With scalar-relativistic MP2, we obtain for a free pair of neutral lutetium and rhenium atoms (lowest electronic state found, spin-unrestricted) (remark: less sure, as one determinant describes the pair poorly; unlike r2SCAN's) a net number of unpaired spins (2 Å apart) of 0.00 and a net number of unpaired spins (2.2 Å apart) of 2.
Calculations on the niobium-silicon pair (Nb<sub>Hf</sub>–Si<sub>Hf</sub>) in monoclinic HfO<sub>2</sub> (net spin 1 μB at charge 0 and 2 μB at charge -1, in a metastable form at charge 0) with DFT (r2SCAN) (remark: such energies were too low in their lab check) yield a vertical emission energy if radiative (electron capture at charge 0) of 0.21 eV and a vertical photoionization energy (electron release from charge -1) of 1.81 eV.
Calculations on an ordered monolayer of the phosphonic acid C6H6F9O3P (R-PO(OH)2 → RPO3H* + H*, R = 1H,1H,2H,2H-perfluorohexyl, H* on a surface anion) on adsorbate-free rutile-type SnO<sub>2</sub>(110) (1.86 molecules per nm², 2 per cell) with r2SCAN+rVV10 on rev-vdW-DF2 geometries (remark: this kind of calculation missed its lab check; sensitive to the slab's thickness; such changes were mostly too negative; protons moved, so the layer isn't quite the equation's product) yield a change in work function on coating (the step in the vacuum level, with no band bending) of -0.08 eV.
Calculations on ZnSe (F-43m) with I on 3.12% of the Se sites (6.9×10²⁰ cm⁻³) (periodic array of neutral dopants, at the undoped r2SCAN lattice) with DFT (r2SCAN) (remark: the same calculation in HSE06 missed its lab check) yield a change from spin-orbit coupling in the optical effective mass (undoped host with as many electrons in rigid bands) of 0.0 %.
With DD-PBE0 on HSE06 geometries, we obtain for the calcium-fluorine pair (Ca<sub>Al</sub>–F<sub>O</sub>) in α-Al<sub>2</sub>O<sub>3</sub> in R-3c (charge -1, spin 1/2, about C1 symmetry) (remark: this charge is never the stable one) a net spin on all the Al atoms of 0.45 electrons, a net spin on all the Ca atoms of 0.12 electrons, a net spin on all the F atoms of 0.14 electrons and a net spin on all the O atoms of 0.30 electrons.
Calculations on Ca-Si co-doped h-BN-like AlN (16.7% Ca, 16.7% Si of cation sites), constrained to be planar (clamped to the wurtzite phase's (0001) plane at -2% biaxial strain, one quasi-random Al32Ca8Si8N48 cell) with DFT (PBEsol) (remark: not checked against measurements) yield a lattice constant a of 3.124 Å and a lattice constant c of 5.140 Å.
Calculations on an ordered monolayer of the sulfonic acid C8H18O3S (R-SO3H → RSO3* + ½ H2, R = octyl) on bare Al(111) (3.63 molecules per nm², 1 per cell) with rev-vdW-DF2 (remark: not checked against measurements; a thicker slab binds a little more weakly) yield a reaction energy per molecule (from the uncoated surface and the gas, negative if favourable) of -2.75 eV and a reaction energy per area (from the uncoated surface and the gas, negative if favourable) of -10.0 eV/nm².
Calculations on a palladium substitutional on aluminum (Pd<sub>Al</sub>) in ordered AlSb<sub>0.125</sub>As<sub>0.875</sub> in F-43m (an ordered alloy, on the 16e site with 3 As + 1 Sb neighbours at a mean 2.49 Å, with the pure elements as reservoirs) with hybrid DFT (HSE06) (remark: a hybrid suits this metal reservoir poorly; not checked against measurements) yield a formation energy with Fermi level at valence band top (charge +1) of 1.76 eV and a formation energy with Fermi level at valence band top (charge -2) of 4.42 eV.
With DFT (r2SCAN), we obtain for a nitrogen interstitial defect (N<sub>i</sub>) in ordered Hf<sub>0.5</sub>Zr<sub>0.5</sub>O<sub>2</sub> in Pc (net spin 1 μB at charge +4 and 0 μB at charge +3, in a metastable form at charge +3) (remark: one charge is never the lowest (negative U); one charge would lose its carrier to a band; such barriers missed their lab check, and real ones can be far lower) a classical capture barrier from the configuration-coordinate curves (electron capture at charge +4) of 1.66 eV.
With PBEsol on r2SCAN+rVV10 geometries, we obtain for rock-salt MgO co-substituted on the Mg site by 2 Al and 2 Li in 16 formula units (lowest arrangement found, stress-free, space group P4/mmm, pseudocubic axes a ≤ b ≤ c) (remark: not checked against measurements) a mean Born effective charge of Mg along a of 1.94 e, a mean Born effective charge of Mg along b of 1.96 e, a mean Born effective charge of Mg along c of 1.96 e, a mean Born effective charge of Li along a of 1.05 e, a mean Born effective charge of Li along b of 1.13 e and a mean Born effective charge of Li along c of 1.13 e.
With LAK on r2SCAN geometries, we obtain for an In atom (bonded to 5 O; 3.94 Å from the defect) at an O vacancy holding two H (charge 0; as two H on metals; the missing O was bonded to 3 Ga; nearest metals Ga at 1.9 Å, Ga at 2.0 Å, Ga at 2.1 Å, Ga at 3.7 Å and Ga at 3.9 Å) in amorphous In-Ga oxide (In:Ga = 1:5) (remark: such values missed their lab check, which had only other elements; a learned potential made the glass) a quadrupole coupling C_Q of ¹¹⁵In of 100 MHz.
Calculations on an O atom (bonded to 2 In and 2 Zn; 3.16 Å from the defect) at interstitial H (charge -1; as a hydroxyl; nearest metals In at 2.2 Å, Zn at 2.3 Å, Zn at 2.3 Å, Zn at 2.5 Å and Zn at 2.8 Å) in amorphous In-Zn oxide (In:Zn = 1:1) with DFT (r2SCAN) (remark: not checked against measurements; a learned potential made the glass; it may ionize in a larger cell; metals trap two of the electrons, and in HSE06 such forms are almost never as stable as charge +1; without the cell's charged background, about 0.2 eV higher per unit of positive charge; with the core hole its sign may differ) yield an initial-state O 1s binding-energy shift (relative to its element's mean in the defect-free film) of -0.07 eV and an initial-state O 1s binding-energy shift (relative to the same atom without the defect) of 0.01 eV.